First-principles data

Formula	System	Method	Remark	log10 of the rate constant from the adsorbed state in s⁻¹ at 250 °C
amorphous Si$_{3}$N$_{4}$ surface with 4.3 NH$_{2}$ nm⁻² and 4.3 NH nm⁻²	reaction N-H* + Hf(MeCp)2Me(OMe) → N-Hf(MeCp)2Me* + MeOH (Hf(MeCp)2Me(OMe) = methoxo(methyl)bis(methylcyclopentadienyl)hafnium) at a full inhibitor layer of acetic acid (bound by AcOH + NH2* → C2H3O2* + NH3; 4.3 per nm²), less one molecule per cell,, 1.16 nm² cell, gas at 10 Pa	transition-state theory on ωB97M-V//r2SCAN+rVV10	not checked against measurements; a spectator ligand has slipped on or left its metal; its edge-sharing tetrahedra may be unusually reactive; one patch of a glass that a learned potential made; the slab has a lower form; with estimated vibrations	-13.7